rearranged bare β-Si3N4(0001) after hydrogen adsorption to a coverage of 4.0 nm⁻², reaction 1/2 H2(g) → H(surface), 1.50 nm² slab cell; rev-vdW-DF2//r2SCAN+rVV10 (remark: not checked against measurements; its edge-sharing tetrahedra may be unusually reactive); mean energy of reaction for building up this coverage from zero: -1.33 eV; ΔE_r averaged over the coverage interval starting at 2.7 nm⁻² and ending at this coverage: -1.33 eV
GaN(1-100)–SiO2 interface structure, Ga dangling bond (backed by three N) (charge +1; 1.0 Å into the GaN from the interface; nearest its centre are Ga at 0.0 Å, N at 1.9 Å and N at 1.9 Å) in a stack; PBEsol on HSE06 geometries (remark: atoms' shifts narrowly missed their lab check; one small model of the interface); defect-induced initial-state Ga 2p CLS of a single atom at 0.0 Å from the centre of the defect: 1.89 eV; initial-state N 1s core-electron binding energy shift (ΔCEBE) induced by the defect on one atom lying 1.9 Å from its centre, the 3rd of 3 classes at that radius from highest to lowest value: 0.91 eV; initial-state ΔBE(N 1s) due to the defect (single atom, 2nd highest ΔBE of 3 site types 1.9 Å from defect center): 1.01 eV; change in N 1s binding energy on introducing the defect (initial-state model, single-atom value, highest among 3 kinds of site 1.9 Å from the defect centre): 1.13 eV; defect-induced Ga 2p XPS binding energy shift in the initial-state approximation, averaged over 2 atoms located 3.0 Å from the center of the defect: 0.65 eV; defect-induced Ga 2p XPS binding energy shift in the initial-state approximation, averaged over 2 atoms located 3.1 Å from the center of the defect: 0.62 eV
Ti2AlC [P63/mmc], rhenium diffusion by exchange with a vacancy, on the Al sublattice, in a pair with one Al vacancy; r²SCAN; Bader charge on Re at the saddle point: -2.48 e; μ(Re) at the transition state: 0.05 Bohr magnetons; relaxation volume at the saddle point: -5.2 Å3; d_min(Re-Al) at the TS: 2.57 Å; d_min(Re-Ti) at the TS: 2.58 Å
gas-phase reaction Pt(CH2CHCH2)2 + SiH3N(CH3)2 → Pt(CH2CHCH2)(N(CH3)2) + SiH3CH2CHCH2; ωB97X-D3(BJ); TS entropy at 298 K and 1 bar relative to separated reactants (singlet pathway, step 2 of 2): -164.1 J/(mol K); ΔE_ZPE (separated reactants → transition state of singlet step 2 of 2): 1.5 kJ mol⁻¹
Si(100)-(2×1) slab with one OH at the same end of every dimer in a row and one H at the opposite end, Cl atom (in Cl2S, which has no bond to the surface; bonded to S; one of 2 alike) of reacted SOCl2 (split into Cl2S (with no bond to the surface) and O (on Si)), surface coverage 0.85 nm⁻²; PBEsol ΔSCF on r2SCAN+rVV10 geometries (remark: not checked against measurements; the surface is metastable, as it has a lower form; other products may be lower; less sure, as electrons probably drifted into a level that the hole pulls down); Cl 2p3/2 core-electron binding energy shift (ΔCEBE) relative to Cl bound to S in an isolated SOCl2 molecule: -1.79 eV
Ru(acac)2(CO)2(ads) → Ru(acac)2(CO)(ads) + CO(ads) on Al-precovered Ru(10-15) (5.9 Al/nm²), 1.69 nm² cell, acac: acetylacetonate; harmonic transition-state theory on optB88-vdW//rev-vdW-DF2 (remark: the same calculation in rev-vdW-DF2 missed its lab check on clean surfaces' barriers; may be too fast, as any rise to the separated fragments isn't counted); base-10 logarithm of the forward reaction rate constant in s⁻¹ at 200 °C: 2.1; base-10 logarithm of the forward reaction rate constant in s⁻¹ at 300 °C: 4.0; base-10 logarithm of the forward reaction rate constant in s⁻¹ at 400 °C: 5.3; log10 of the probability of reaction per surface impingement from the gas at 300 °C: 0.0
amorphous oxide with a metal composition of In:Ga:Zn = 3:2:1, In atom (bonded to 6 O; 3.90 Å from the defect) at an O vacancy (charge 0; the missing O was bonded to 1 In, 1 Ga and 2 Zn; nearest metals Ga at 1.7 Å, Zn at 2.0 Å, In at 2.4 Å, Zn at 2.5 Å and Ga at 3.2 Å); LAK on r2SCAN geometries (remark: such values missed their lab check, which had only other elements; a learned potential made the glass); nuclear quadrupole interaction constant C_Q(¹¹⁵In): 288 MHz
3C-silicon carbide [F-43m], Zn_Si, 3C polytype, charge -1, spin 1/2, about C3v symmetry, nucleus: Si with 4 C at 1.88 to 1.89 Å, 3.43 Å from the atom with the most spin, mean of 3 alike; r2SCAN on HSE06 geometries (remark: the isotropic part lacks core polarization); ²⁹Si isotropic hf coupling (A_xx + A_yy + A_zz)/3: 3.83 MHz; A_dip(²⁹Si) (A∥ = A_iso + 2A_dip): -0.31 MHz
monoclinic hafnium oxide, Ba_Hf–Ba_Hf center, charge -1, spin 1/2, about C1 symmetry, nucleus: O with 1 O at 2.01 Å and 3 Hf at 2.07 to 2.28 Å, 2.01 Å from the atom with the most spin; r2SCAN on HSE06 geometries (remark: this charge is never the stable one; in a test radical the isotropic part was over 25% off the all-electron value); ¹⁷O hyperfine coupling (A_xx + A_yy + A_zz)/3: -112 MHz; anisotropic part b of the ¹⁷O hyperfine interaction (A∥ = a_iso + 2b): -69.2 MHz
low quartz (silica), Al_Si–S_O center, charge +2, spin 1/2, about C1 symmetry, nucleus: S with 1 O at 1.58 Å and 1 Si at 2.35 Å, part of the defect and with the most spin; PBEsol on HSE06 geometries (remark: the isotropic part lacks core polarization); isotropic ³³S hyperfine constant: 22.1 MHz; ³³S axial hyperfine coupling constant b (where A∥ = a + 2b): 73.4 MHz
magnesium oxide [Fm-3m], B_Mg–Sc_Mg center, ground-state structure at each charge state q; HSE (remark: not checked against measurements); ΔE^f (q = 0, hydrostatic, ΔV/V_0 = -1.5%): 169 meV; ΔE^f (q = 0, hydrostatic, ΔV/V_0 = +1.5%): -173 meV; change in defect formation energy at -2% biaxial strain in the (001) plane, most favorable orientation, charge state 0: 112 meV; change in defect formation energy at +2% biaxial strain in the (001) plane, most favorable orientation, charge state 0: -417 meV; change in defect formation energy at -1% strain under uniaxial stress along [110] for charge state 0, most favorable orientation: -24 meV; change in defect formation energy at +1% strain under uniaxial stress along [110] for charge state 0, most favorable orientation: -170 meV
BiSbTe3 [P2/m], Pt on Bi's site, an ordered alloy; r2SCAN+rVV10 with HSE06 band edges (remark: this method missed its lab check); highest stable charge state: 1 e; lowest stable charge state q: -1 e
Sn_Si near the SiO2/Si3N4 interface, interface 2, depth 1.2 Å into a-SiO2, CN(N) = 1, CN(O) = 3; HSE (remark: one site in one model; this method missed its lab check); optical (vertical) transition level ε_opt(0→-1) with respect to the valence band maximum of amorphous Si3N4: 4.23 eV; E_relax after vertical transition (0 → -1): 1.63 eV; optical (vertical) transition level ε_opt(-1→0) with respect to the valence band maximum of amorphous Si3N4: 0.97 eV; E_relax after vertical transition (-1 → 0): 1.63 eV; configuration coordinate displacement ΔQ for the 0/-1 transition: 5.1 amu^½ Å
reaction Ta(NH2)(Cp)* → TaCp(NH)* + H* on N-terminated ε-TaN(10-11); harmonic transition-state theory on optB88-vdW//rev-vdW-DF2 (remark: the same calculation in rev-vdW-DF2 missed its lab check on barriers; the barrier may be too low, as DFT didn't follow the whole path); base-10 logarithm of the forward reaction rate constant in s⁻¹ at 200 °C: 9.3; base-10 logarithm of the forward reaction rate constant in s⁻¹ at 300 °C: 9.9; base-10 logarithm of the forward reaction rate constant in s⁻¹ at 400 °C: 10.4; log10 of the site-normalized backward rate constant in s⁻¹ at unit coverages, 300 °C: -0.5
iridium oxide [P42/mnm], Fe_O; RPBE on r2SCAN geometries (remark: not checked against measurements); dissolution energy of Fe with bulk Fe and O2 as reference states: 3.87 eV
arsenic vacancy with F added, close to the interface between Al2O3 and Ga-terminated GaAs(001), 1.7 Å into the GaAs from interface 1, its upper cation-terminated (001) face against Al2O3; TASK (remark: one site in one model; shallow levels aren't counted; includes a wider rearrangement of the stack; its depth differs with its charge); thermodynamically stable charge state for E_F at the GaAs valence band maximum: 2 e; q(E_F = E_CBM), GaAs: -2 e
the gas-phase oxidative addition Ru(PF3)4 + H2 → RuH2(PF3)4; ωB97X-D3(BJ); ΔS of reaction at 1 bar and 298 K: -126.7 J/(mol K); change in zero-point energy on reaction: 15.7 kJ mol⁻¹
gas-phase reaction HfCl3(OSiH3) → HfCl2(OSiH3) + Cl; a collision-limit estimate on ωB97M(2)//PBE0-D3(BJ) (remark: not checked against measurements); log10(k∞,max/s⁻¹) at 200 °C: -38.6; log10(k∞,max/s⁻¹) at 300 °C: -28.8; log10(k∞,max/s⁻¹) at 400 °C: -22.0
N2 on θ-CuAl2(101), Al/Cu termination; rev-vdW-DF2; intra-adsorbate N–N bond length: 1.10 Å
α-AlF3(01-12) at its fivefold site, reaction Al(DME)* + 3 F* → Al vacancy + AlF3(DME)(g) (DME = 1,2-dimethoxyethane) at a top Al atom (originally bonded to 5 F), 1.92 nm² cell; RPBE//r2SCAN+rVV10 (remark: not checked against measurements); energy change on desorption of the etch product: 2.83 eV
first transition state in the aqueous oxidation of the Si-H bond of SiH(SiH3)F-H (a cluster model of silicon) by peracetic acid, 3 further explicit waters, etchant at 1 mol/L, multistep oxidation; at this point: Si-O forms and H transfer; B3LYP-D4/C-PCM; Si–H distance to the leaving group: 1.482 Å; modulus of the imaginary frequency ω_i: 174 cm^-1; d(Si–O) of the forming bond: 2.052 Å; angle of the bond being formed to the leaving-group bond: 84 deg
reaction Ir(hfac)(CO)2* → Ir(hfac)(CO)* + CO* on Ir(111) precovered with 4.3 C2H5 per nm², 1.61 nm² cell, hfac: hexafluoroacetylacetonate; harmonic transition-state theory on rev-vdW-DF2 (remark: this method missed its lab check on clean surfaces' barriers; any barrier to entering the layer is left out; may be too fast, as any rise to the separated fragments isn't counted); log10 γ (reaction probability per gas-phase collision with the surface, no blocking by the layer, 300 °C): 0.0
gaseous Rh(Me-amd), name: (N,N'-dimethylacetamidinato)rhodium; binary-encounter-Bethe (BEB) theory on Hartree-Fock orbitals with an ωB97M-V threshold (remark: not checked against measurements; a ground state's spin is unsure); ⟨σ_ion v⟩ for Maxwellian electrons at kT_e = 2 eV: 1.6e-15 m³/s; ⟨σ_ion v⟩ for Maxwellian electrons at kT_e = 3 eV: 8.2e-15 m³/s
Al(Me-amd)(C2H5)2 adsorbed on Ni2Al3(10-11) with Al termination, Me-amd: N,N'-dimethylacetamidinate; optB88-vdW//rev-vdW-DF2 (remark: the same calculation in rev-vdW-DF2 missed its lab check); energy of adsorption (negative = exothermic): -2.45 eV; formation energy relative to Al(s), CH4(g), NH3(g) and H2(g): 3.36 eV
COOH on Rh(111) at an initial Cp coverage of 1.9 nm⁻², slab cell with a surface area of 1.57 nm²; rev-vdW-DF2; shortest O–Rh bond length between adsorbate and surface: 2.21 Å; shortest C–Rh bond length between adsorbate and surface: 1.96 Å; longest O–C bond in the adsorbed species: 1.35 Å; internal O-H bond length of the adsorbate: 0.98 Å
HBr on bare tetragonal rutile GeO2(110), coverage 0.93 per nm², reacted: split into Br (on Ge) and H (on O), 1 Br-H bond opened; r2SCAN+rVV10; shortest bond from adsorbate Br to surface Ge: 2.40 Å; shortest bond from adsorbate H to surface O: 0.99 Å; length of the shortest O-H···Br H-bond, measured from the surface H atom to the acceptor: 2.30 Å
the reaction (CH3)2NNH2* → CH3N(CH2)NH2* + H* on Mo(110) precovered with 8.0 Cl per nm², 1.12 nm² cell; optB88-vdW//rev-vdW-DF2 (remark: the same calculation in rev-vdW-DF2 missed its lab check on clean surfaces' barriers; the barrier may be too high, as the path starts above the reactants' lowest state); saddle-point energy with respect to the gaseous reactant: 0.56 eV; ΔE_a,app (covered − clean), with gas-phase reference states: 1.78 eV
amorphous indium-zinc oxide (1:5 In:Zn), O atom (bonded to 2 In and 2 Zn; 3.79 Å from the defect) at an O vacancy (charge 0; the missing O was bonded to 1 In and 3 Zn; nearest metals Zn at 1.5 Å, Zn at 2.0 Å, Zn at 2.4 Å, In at 2.5 Å and Zn at 3.1 Å); LAK on r2SCAN geometries (remark: such values missed their lab check; a learned potential made the glass); ¹⁷O QCC (C_Q): 2.00 MHz
wurtzite aluminum nitride [P63mc], Be_Al–Y_Al center, charge 0, spin 1/2, about C1 symmetry, nucleus: Al with 4 N at 1.88 to 1.90 Å, 4.37 Å from the atom with the most spin; HSE (remark: the isotropic part lacks core polarization); ²⁷Al Fermi contact coupling A_iso: 15.3 MHz; ²⁷Al anisotropic hyperfine constant b (A∥ = a + 2b): 3.94 MHz
gallium arsenide [F-43m], Li interstitial at the perfect screw dislocation, Burgers vector 1/2⟨110⟩, line along ⟨110⟩, core structure: glide set, reconstructed with a double period, one defect per 16.0 Å of line; dielectric-dependent r2SCAN hybrid on r2SCAN geometries (remark: the same calculation in r2SCAN missed its lab check in Si); binding energy to the dislocation (positive = attractive) for a mid-gap Fermi level, charge state 0 at the core and +1 in the bulk: 0.69 eV
palladium silicide [P-62m], decohesion between adjacent (10-10) planes, Fe2P prototype, cleavage between planes spaced 1.49 Å, asymmetric terminations: Pd and Si on one surface, Pd only on the other; PBEsol on rescaled r2SCAN geometries (remark: not checked against measurements; may depend on the slab's thickness; the slab may have begun to change phase, so it may depend on the thickness); relaxed work of separation W_sep in the 1×1 surface cell (both surfaces combined): 3.50 J/m²
tetragonal HfO2:Al,V (P42/nmc, 9.38% Al and 9.38% V relative to all cations), zero pressure, one Hf26Al3V3O64 SQS; HSE06 on r2SCAN+rVV10 geometries (remark: not checked against measurements; the tetragonal cell is distorted, and is tetragonal only on average); highest occupied level relative to that of the polar Pca2_1 phase, aligned at the anions: -0.07 eV; conduction band minimum relative to that of the polar Pca21 phase (aligned at the anions): 0.41 eV